Calculated properties

- monoclinic BiMnSe₃ [No. 11]: mBEEF (remark: doubtful: it includes the strain energy of another functional's geometry) formation energy -0.31 eV atom⁻¹
- rhombohedral CaY₃In₈ [No. 160]: BLYP (remark: doubtful: it includes the strain energy of another functional's geometry) formation energy -0.21 eV atom⁻¹
- MnFe3 [P4/mmm]: MACE-MPA-0 (machine-learned potential) formation energy 0.06 eV atom⁻¹
- Sc2Co3Cu3Au [Cm]: MACE-MPA-0 (machine-learned potential) formation energy -0.28 eV atom⁻¹
- CaPb [P4/mmm]: DFT-HSE06 (remark: doubtful: it includes the strain energy of another functional's geometry) formation energy -0.57 eV atom⁻¹ [experiment: formation enthalpy = -28.6 kcal/mol, or -0.62 eV/atom (298 K)]
- Th2Pd2In [P4/mbm]: DFT-r2SCAN formation energy -0.86 eV atom⁻¹
- orthorhombic Si₂As₂O [No. 36]: TM (remark: doubtful: it includes the strain energy of another functional's geometry) formation energy -0.69 eV atom⁻¹
- tetragonal Ga₄GeSb₂Te [No. 121]: DFT-PBEsol formation energy -0.14 eV atom⁻¹
- Ru3Ni2Cu [C2]: DFT-r2SCAN formation energy 0.19 eV atom⁻¹
- SrMg6In2 [P4/mmm]: MACE-MPA-0 (machine-learned potential) formation energy -0.14 eV atom⁻¹
- rhombohedral Rh₄Co [No. 166]: DFT-r2SCAN (remark: doubtful) formation energy 0.02 eV atom⁻¹
- monoclinic GeSi₁₃ [No. 8]: DFT-PBEsol formation energy 0.00 eV atom⁻¹
- orthorhombic MnCr₃Ga₂ [No. 38]: DFT-r2SCAN (remark: doubtful: a missing or small moment may come from starting with too little spin, or none) formation energy 0.13 eV atom⁻¹
- tetragonal RbNaMg₂P₂ [No. 99]: vdW-DF3-opt1 (remark: doubtful: it includes the strain energy of another functional's geometry) formation energy -0.66 eV atom⁻¹
- orthorhombic Mg₂GaPN₄ [No. 31]: DFT-r2SCAN formation energy -0.97 eV atom⁻¹
- Zr6AlGaP [P-6]: DFT-PBEsol formation energy -0.70 eV atom⁻¹
- orthorhombic Zr₂Ni₃ [No. 64]: r2SCAN+rVV10 formation energy -0.37 eV atom⁻¹
- monoclinic MnAu₆Ag₂ [No. 12]: PET-OMat-S (machine-learned potential) formation energy -0.09 eV atom⁻¹
- orthorhombic CuRe₂Co₃Si₃ [No. 38]: DFT-PBEsol formation energy -0.29 eV atom⁻¹
- hexagonal Mo₄Co₃ [No. 191]: DFT-HSE06 formation energy 0.43 eV atom⁻¹
- AuCu6In2 [C2/m]: DFT-PBEsol formation energy -0.01 eV atom⁻¹
- tetragonal NbRuAl₂ [No. 123]: DFT-PBEsol formation energy -0.48 eV atom⁻¹
- monoclinic LaBiO₄ [No. 15]: r2SCAN+D3(BJ)-ATM formation energy -2.19 eV atom⁻¹
- Y2PdCuAl4 [Amm2]: DFT-r2SCAN formation energy -0.69 eV atom⁻¹
- triclinic Pt₂Te₂Se₅S₃ [No. 1]: rVV10 formation energy -0.14 eV atom⁻¹
- triclinic Ag₄AlGa₃Se₈ [No. 1]: r2SCAN+SOC (remark: doubtful: it includes the strain energy of another functional's geometry) formation energy -0.58 eV atom⁻¹
- trigonal Ba₂MgSn₆ [No. 164]: r2SCAN+D3(BJ)-ATM formation energy -0.50 eV atom⁻¹
- MnFe2Ni2 [R-3m]: DFT-PBEsol formation energy 0.11 eV atom⁻¹
- monoclinic Li₂Ga₂SeS₃ [No. 5]: DFT-r2SCAN formation energy -1.17 eV atom⁻¹
- La3Al3TlSn2 [Cm]: SevenNet-0 (machine-learned potential) formation energy -0.54 eV atom⁻¹
- beta-Ga₂Se₃ [No. 9]: PET-OMat-S+D3(BJ) (machine-learned potential) formation energy -0.57 eV atom⁻¹ [experiment: Ga2Se3 (cubic, F-43m): formation enthalpy = -0.8474 eV/atom (298 K)]
- monoclinic CuAg₃Cd₂I₈ [No. 5]: DFT-HSE06 formation energy -0.62 eV atom⁻¹